DFT results

reaction Al(C2H5)3* → Al(C2H5)2* + C2H5* on Al/Ni-terminated NiAl(110) precovered with 3.0 (Cp) per nm², surface cell area 1.64 nm² / rev-vdW-DF2 / aluminum-carbon distance in the activated complex (bond being broken) 2.71 Å / ν_imag of the transition state (magnitude, slab frozen) 120 cm-1 / Q_ads^TS (Bader, net) -0.20 e / ΔZPE‡ (forward) 0.03 eV
low-density non-crystalline InGaZnO₄ (mass density 4.75 g/cm³), In atom (bonded to 5 O at 2.07 to 2.24 Å), non-defective cell, melt-quench realization 7 / r2SCAN with semicore states (remark: such values missed their lab check, which had only other elements; a learned potential made the glass) / C_Q(¹¹⁵In) -115 MHz
gas-phase dissociative electron attachment e⁻ + SiF3(OPh) → SiF3 + OPh⁻ / PBE0-D3(BJ)//ωB97X-D3(BJ) (remark: not checked against measurements) / thermochemical threshold at 0 K 2.17 eV
otherwise H-terminated Si(001)-2×1, band of the wag of SiH2 bonded to two Si (mixed with the bend of SiH bonded to Cl and two Si; one mode per cell) at the reacting site before the step Cl* + H* → HCl(g) (with one atom from each of two neighbouring top atoms that aren't dimerised (SiH-Cl and SiH-H); each site atom also has an outer H), cell area 2.4 nm² / r2SCAN+rVV10 / harmonic frequency 656 cm-1 / harmonic frequency ω of the deuterated analog (D for H) 497 cm-1
unsupported (011) nanosheet comprising 8 cationic layers of m-Hf₀.₅Zr₀.₅O₂ (P21/c), Hf/Zr alternating plane by plane, εxx = εyy = +1.5%, unpassivated / r2SCAN+rVV10 (remark: not checked against measurements) / avg. bond length (cation layer no. 1 from the higher-vacuum-level surface) 2.068 Å / avg. bond length (cation layer no. 2 from the higher-vacuum-level surface) 2.133 Å / avg. bond length (cation layer no. 3 from the higher-vacuum-level surface) 2.134 Å / avg. bond length (cation layer no. 4 from the higher-vacuum-level surface) 2.142 Å / avg. bond length (cation layer no. 5 from the higher-vacuum-level surface) 2.142 Å / avg. bond length (cation layer no. 6 from the higher-vacuum-level surface) 2.136 Å
O at the asymmetric 61.9° grain boundary (1 -5 5)/(-7 -1 1) (Σ17) in bcc Mo, minimum-energy arrangement found, solute density 1.41 atoms nm⁻² / LAK + Landauer transport (remark: the same calculation in r2SCAN missed its lab check on pure metals' clean boundaries; the solute changed the boundary's structure) / excess specific resistance relative to the clean boundary 0.121 fΩ m² / areal resistance 1.15 fΩ m² / ⟨R⟩ for electrons impinging from the (1 5̄ 5) grain 55.9 % / ⟨R⟩ for electrons impinging from the (7̄ 1̄ 1) grain 58.4 % / Landauer conductance per unit cross-sectional area 0.4989 ×10¹⁵ S/m²
C interstitial within a freestanding 2H-WS₂ monolayer / HSE06 hybrid DFT (remark: a further charge may be stable) / upper limit of the stable charge-state range 2 e / smallest stable q (signed) 0.00 e
elementary step Ru(cyclo[CCHCHCHCHCH])(ads) → Ru(ads) + cyclo[CCHCHCHCHCH](ads) on the Ru(0001) surface / harmonic transition-state theory on rev-vdW-DF2 (remark: this method missed its lab check on barriers) / log₁₀ of the forward rate constant kf (s⁻¹) at 200 °C 9.3 / log₁₀ of the forward rate constant kf (s⁻¹) at 300 °C 9.9 / log₁₀ of the forward rate constant kf (s⁻¹) at 400 °C 10.4 / base-10 logarithm of the per-site reverse rate constant in s⁻¹ at 300 °C and unit coverages 10.2
amorphous indium gallium zinc oxide with an atomic ratio of In:Ga:Zn = 3:1:2, O atom (bonded to 1 In, 1 Ga and 1 Zn; 2.87 Å from the defect) at an O vacancy holding one H (charge +1; as H on metal; the missing O was bonded to 1 In and 3 Zn; nearest metals Zn at 2.0 Å, In at 2.1 Å, Zn at 2.4 Å, Zn at 2.5 Å and Zn at 3.4 Å) / r2SCAN meta-GGA (remark: not checked against measurements; a learned potential made the glass; without the cell's charged background, about 0.2 eV higher per unit of positive charge; with the core hole its sign may differ) / O 1s XPS binding energy shift (initial-state approximation) referenced to the mean of all O sites in the defect-free film 0.15 eV / initial-state O 1s core-level binding energy shift relative to the same atom in the defect-free structure 0.23 eV
amorphous indium gallium zinc oxide with an atomic ratio of In:Ga:Zn = 2:2:1, O atom (bonded to 2 Ga and 1 Zn; 2.61 Å from the defect) at interstitial H (charge +1; as a hydroxyl; nearest metals Ga at 2.5 Å, In at 2.7 Å, Ga at 2.8 Å, Zn at 2.8 Å and In at 2.9 Å) / r2SCAN meta-GGA (remark: not checked against measurements; a learned potential made the glass; without the cell's charged background, about 0.2 eV higher per unit of positive charge; with the core hole its sign may differ) / O 1s XPS binding energy shift (initial-state approximation) referenced to the mean of all O sites in the defect-free film 0.17 eV / initial-state O 1s core-level binding energy shift relative to the same atom in the defect-free structure 0.30 eV
removal of one neutral NH₂ fragment from the free Ti(NH₂)₄⁻ ion to leave Ti(NH₂)₃⁻ / ωB97M-V//ωB97X-D3(BJ) (remark: not checked against measurements; a ground state's spin is unsure; spin-contaminated) / dissociation energy at 0 K 3.96 eV
amorphous SiO₂ with a methylated surface, used as a model of SiOCH, having 2.8 Si-CH₃ and 1.4 OH per square nanometer, tetrakis(dimethylamido)zirconium adsorbed, supercell area 1.45 nm², p_gas = 10 Pa / transition-state theory on rev-vdW-DF2//r2SCAN+rVV10 (remark: not checked against measurements; one patch of a glass that a learned potential made; the slab may have a lower form) / log10 θeq of the intact molecule at 250 °C, neglecting reactions -9.5
bare (100) face of TiN, tricarbonyl(trimethylenemethane)ruthenium adsorbed on a full inhibitor layer of hexanethiol (bound by HexSH → C6H13S* + ½ H2; 5.6 per nm²), less one molecule per cell,, supercell area 1.78 nm², p_gas = 10 Pa / transition-state theory on optB88-vdW//r2SCAN+rVV10 (remark: not checked against measurements; its electronic state is in doubt; with estimated vibrations) / log10 θeq of the intact molecule at 250 °C, neglecting reactions -7.1
gaseous Rh(OH)⁺, quartet, cation of: hydroxorhodium / ωB97X-D3(BJ) (remark: a ground state's spin is unsure) / harmonic frequency 1 of 3 (lowest to highest) 645 cm-1 / harmonic frequency 2 of 3 (lowest to highest) 788 cm-1 / harmonic frequency 3 of 3 (lowest to highest) 3735 cm-1
sapphire (Al₂O₃), As substitutional on O (As_{O}), direction-averaged, q = -1, n_def = 1e20 cm⁻³, carrier-phonon scattering not included / r2SCAN + T-matrix and Boltzmann transport (remark: this method missed its lab check on dopants that give free carriers) / κ_lat at room temperature with the defects modeled as pure mass disorder 32.9 W m⁻¹ K⁻¹
entrance-channel complex of the gas-phase MoCl₄ + SiHCl₃ → Mo(SiCl₃)Cl₃ + HCl silylation, triplet electronic state / ωB97X-D3(BJ) / scissile Mo–Cl bond distance 2.24 Å / Mayer bond order of the Mo–Cl bond broken in the reaction 1.08 / scissile H–Si bond distance 1.46 Å / Mayer bond order of the H–Si bond broken in the reaction 0.94 / Mo–Si separation for the bond created by the reaction 3.78 Å / Mayer bond order (MBO) of the Mo–Si bond created during the reaction 0.00